Computed values

Task: estimate the DFT-r2SCAN result for monoclinic IrPaNa2O6 (#12).
Answer: number of electrons in occupied 6d states per Pa atom 1.7, occupied Pa 6d band center relative to the Fermi level -4.36 eV, number of electrons in occupied 5f states per Pa atom 1.6, occupied Pa 5f band center relative to the Fermi level -3.07 eV, number of electrons in occupied 5d states per Ir atom 6.3 and occupied Ir 5d band center relative to the Fermi level -4.48 eV

Q: What does r2SCAN+rVV10 give for AgInAlSe4 (I-4)?
A: The number of electrons in occupied 4d states per Ag atom is 9.7, the occupied Ag 4d band center relative to the Fermi level is -3.42 eV, the number of electrons in occupied 5s states per In atom is 1.0, the occupied In 5s band center relative to the Fermi level is -5.77 eV, the number of electrons in occupied 5p states per In atom is 1.6 and the number of electrons in occupied 3p states per Al atom is 1.7.

Q: What does DFT-r2SCAN give for orthorhombic Rh2NiS4 (#74)?
A: The number of electrons in occupied 3d states per Ni atom is 8.6, the occupied Ni 3d band center relative to the Fermi level is -2.58 eV, the number of electrons in occupied 4d states per Rh atom is 7.9, the occupied Rh 4d band center relative to the Fermi level is -2.99 eV, the number of electrons in occupied 3p states per S atom is 4.4 and the occupied S 3p band center relative to the Fermi level is -4.58 eV.

Task: estimate the DFT-r2SCAN result for orthorhombic ordered SrMg0.5Zn0.5Ag (#72).
Answer: number of electrons in occupied 4d states per Ag atom 9.9, occupied Ag 4d band center relative to the Fermi level -5.12 eV, number of electrons in occupied 3d states per Zn atom 10 and occupied Zn 3d band center relative to the Fermi level -7.45 eV

Task: estimate the r2SCAN+U result for monoclinic VMnBaF7 (#15).
Answer: number of electrons in occupied 5p states per Ba atom 6.0, DOS-weighted average of E − E_VBM over occupied Ba 5p states -11.20 eV, number of electrons in occupied 3d states per Mn atom 5.1, DOS-weighted average of E − E_VBM over occupied Mn 3d states -1.93 eV, number of electrons in occupied 3d states per V atom 2.9 and DOS-weighted average of E − E_VBM over occupied V 3d states -2.44 eV

Q: What does DFT-r2SCAN give for trigonal Hg2PbFr3F9 (#164)?
A: The number of electrons in occupied 6s states per Pb atom is 1.8, the DOS-weighted average of E − E_VBM over occupied Pb 6s states is -5.23 eV, the number of electrons in occupied 6p states per Pb atom is 0.7, the DOS-weighted average of E − E_VBM over occupied Pb 6p states is -4.31 eV, the number of electrons in occupied 5d states per Hg atom is 9.9 and the DOS-weighted average of E − E_VBM over occupied Hg 5d states is -4.89 eV.

Task: estimate the r2SCAN+U+rVV10 result for triclinic MoHC2O3Cl6 (#2).
Answer: number of electrons in occupied 4d states per Mo atom 3.8, DOS-weighted average of E − E_VBM over occupied Mo 4d states -3.80 eV, number of electrons in occupied 1s states per H atom 0.3, DOS-weighted average of E − E_VBM over occupied H 1s states -7.53 eV, number of electrons in occupied 2p states per C atom 1.7 and DOS-weighted average of E − E_VBM over occupied C 2p states -6.09 eV

Q: What does DFT-r2SCAN give for orthorhombic Ga3PdBa2 (#69)?
A: The number of electrons in occupied 4p states per Ga atom is 2.5 and the occupied Ga 4p band center relative to the Fermi level is -2.08 eV.